Simulation summary

r2SCANh run on Ca6Cu5AuBiP5 (space group P-62m) finished: net spin moment = 0.0 Bohr magnetons per atom
r2SCAN meta-GGA run on Ta7Sb2Se (space group Pmm2) finished: mean atomic volume = 19 Å^3/atom
r2SCAN meta-GGA run on KLiCe2O5 (space group I4/mcm) finished: net spin moment = 0.0 Bohr magnetons per atom
r2SCAN meta-GGA run on LiLa3Mg2Ag3As6 (space group R3), neutral lanthanum vacancy, La-rich finished: formation energy E_f = 6.7 eV
HSE06 hybrid DFT run on AgSO4 (space group C2/c) finished: calculated direct band gap = 2.15 eV
r2SCAN meta-GGA run on W3ZnC2N2 (space group P6_3/mmc) finished: enthalpy of formation = -0.3 eV per atom
r2SCAN meta-GGA run on Nb20Co3Pt6Al (space group P2/m), neutral cobalt vacancy, Co-rich finished: formation energy E_f = 2.4 eV
HSE06 hybrid DFT run on BiMg2VO6 (space group Pnma) finished: mean atomic volume = 13 Å^3/atom
r2SCAN+U run on La8CuNi3O16 (space group C2/m) finished: crystallographic density Dx = 6.96 g/cm^3, decomposition energy ΔEd (compound minus competing phases) = 18 meV/atom
DFT (PBEsol) run on RaBa23Bi15O60(NO4) (space group R3m) finished: net spin moment = 0.0 Bohr magnetons per atom
HSE06 hybrid DFT run on Be3Ta2N4 (space group P6_3/mmc) finished: calculated direct band gap = 1.93 eV, calculated band gap with SOC = 1.61 eV
r2SCAN+rVV10 run on K2Sc9Te10 (space group P-3m1) finished: mean atomic volume = 28 Å^3/atom
the study of a defect (r2SCAN+rVV10, along one configuration coordinate) run on Bi3SeBr7 (space group P3m1), substitutional lead on the bismuth site finished: RT width of the acceptor PL band = 0.42 eV, Huang-Rhys factor of the defect = 33.4
r2SCAN meta-GGA run on Zr7Ni8AlAs8 (space group Pm) finished: enthalpy of formation = -0.8 eV per atom
r2SCAN meta-GGA run on Ba3In4O9 (space group R32) finished: electron density-of-states effective mass = 0.28 m_e, valence-band DOS effective mass = 11.12 m_e, smallest splitting between the lowest and next conduction bands near the conduction band minimum = 2.56 eV, lightest principal electron mass = 0.26 m_e, effective electron mass mn* in the direction of largest mass = 0.30 m_e, energy separation between the CBM and the opposite-spin conduction band edge = 0.00 eV
an optimally tuned hybrid (PBE-based, with a spin-orbit correction) run on (H3O)8NiSn3Cl24·32H2O (space group P-1) finished: calculated lowest direct band gap minus fundamental band gap from the optimally tuned hybrid = 0.00 eV
r2SCAN meta-GGA run on ordered In0.2Al0.8P (space group Cmc2_1) finished: crystallographic density Dx = 2.92 g/cm^3, decomposition energy ΔEd (compound minus competing phases) = 8 meV/atom, atomisation energy per atom = 4.03 eV per atom
r2SCAN meta-GGA run on AcAl4 (space group P-6m2) finished: enthalpy of formation = -0.3 eV per atom
r2SCAN meta-GGA run on SrAl2Te4 (space group I422) finished: shear modulus of elasticity = 16 GPa, tensile modulus = 40 GPa
r2SCAN meta-GGA run on Ni3Si (space group Pm-3m), (110) face, no spin finished: work function Φ = 4.8 eV
r2SCAN meta-GGA run on LiSc2Hf4Hg2B12 (space group P-3m1) finished: net spin moment = 0.0 Bohr magnetons per atom
band alignment in G0W0 (on r2SCAN's bands) run on NaLi2SF (space group P63/mmc), (10-10) surface finished: E_vac − E_VBM (G0W0, lowest-energy surface) = 6.26 eV, EA (G0W0, most stable surface) = 0.26 eV
r2SCAN+U+rVV10 run on Mo9O23F8 (space group P1) finished: bulk modulus = 25 GPa
r2SCAN+rVV10 run on B2TeF6 (space group P3_1) finished: bulk modulus = 9 GPa
r2SCAN meta-GGA run on MgPt3ZnB (space group P213) finished: mean atomic volume = 14 Å^3/atom
r2SCAN+U run on Mn3In3SnSbO12 (space group R3) finished: maximum local moment m_max = 4.20 μ_B, magnetic polarization J = 0.00 T, energy gain of the FM state over the most stable alternative spin configuration = -13 meV per magnetic atom
r2SCAN+rVV10 run on NaMgAl2SbTe3 (space group Cm) finished: bulk modulus = 38 GPa
r2SCAN+U run on Ba2Sr2BiNi8V7O32 (space group P1) finished: net spin moment = 0.0 Bohr magnetons per atom
HSE06 hybrid DFT run on BSe (space group R3m) finished: calculated band-gap energy = 2.6 eV
r2SCAN meta-GGA run on Ca2AlNbO6 (space group R-3), (01-15) face finished: surface energy σ = 1.4 J/m2
r2SCAN meta-GGA run on Li2NiZnSb2 (space group I-42d) finished: bulk modulus = 63 GPa
HSE06 hybrid DFT run on Li2Bi2GaO5(OH)5 (space group P1) finished: calculated band-gap energy = 3.1 eV